Simulation summary

Task: estimate the rVV10 result for trigonal Mo₂CrS₂Se₄ [No. 156] (-3% biaxial strain parallel to (0001), zero out-of-plane strain) (remark: not the ground state; doubtful).
Answer: strain energy Es 24.77 meV per atom and average in-plane normal stress (+ tensile, − compressive) -6.995 GPa

Task: estimate the rev-vdW-DF2 result for monoclinic Sr₄GeTeI₂ [No. 10] (uniaxial ε_[100] = +3%, ε⊥ = 0).
Answer: strain energy Es 4.734 meV per atom and σ_uniaxial (tensile > 0) 1.281 GPa

Q: What does PET-OMAD-S+D3(BJ) (machine-learned potential) give for orthorhombic tridymite (SiO₂) [No. 20] (uniaxial ε_[100] = +1.6%, ε⊥ = 0)?
A: The strain energy Es is 0.670 meV per atom and the σ_uniaxial (tensile > 0) is 0.940 GPa.

Q: What does GFN1-xTB (tight binding) give for beta-Ga2O3 [C2/m] (+2.4% biaxial strain in the (100) plane, other dimensions held)?
A: The strain energy Es is 9.390 meV per atom and the average in-plane normal stress (+ tensile, − compressive) is 5.141 GPa.

Task: estimate the r²SCAN result for chalcopyrite GaAlN₂ (-1.5% isotropic strain within the (001) plane).
Answer: strain energy Es 4.649 meV per atom and average in-plane normal stress (+ tensile, − compressive) -4.550 GPa

Task: estimate the HSE result for Hf2Mn3Fe [R-3m] (+2% uniaxial strain along [0001]) (remark: doubtful).
Answer: strain energy Es 4.220 meV per atom and σ_uniaxial (tensile > 0) 3.619 GPa

Q: What does r²SCAN give for orthorhombic Ga₂Al₂As₃Sb [No. 35] (uniaxial [010] strain of +3%)?
A: The strain energy Es is 6.973 meV per atom and the σ_uniaxial (tensile > 0) is 3.009 GPa.

Q: What does r²SCAN give for tetragonal Si₇C [No. 115] (-0.5% isotropic strain within the (001) plane)?
A: The strain energy Es is 0.572 meV per atom and the average in-plane normal stress (+ tensile, − compressive) is -1.059 GPa.

Task: estimate the LDA result for orthorhombic GaTaO₄ [No. 65] (uniaxial [010] strain of +2%).
Answer: strain energy Es 3.181 meV per atom and σ_uniaxial (tensile > 0) 4.627 GPa

Task: estimate the PET-MAD-S 1.6 (machine-learned potential) result for orthorhombic Ba₆SrCa₂Zn₃ [No. 35] (+3% biaxial strain parallel to (001), zero out-of-plane strain).
Answer: strain energy Es 8.583 meV per atom and average in-plane normal stress (+ tensile, − compressive) 0.980 GPa

Q: What does r2SCAN+D3(BJ) give for rhombohedral Sb₂Se₂Te [No. 160] (uniaxial [0001] strain of -2%)?
A: The strain energy Es is 1.186 meV per atom and the σ_uniaxial (tensile > 0) is -0.670 GPa.

Task: estimate the r2SCAN+D3(BJ)-ATM result for orthorhombic CsRbLi₂Zn₂O₄ [No. 21] (uniaxial [001] strain of +2%).
Answer: strain energy Es 2.111 meV per atom and σ_uniaxial (tensile > 0) 2.344 GPa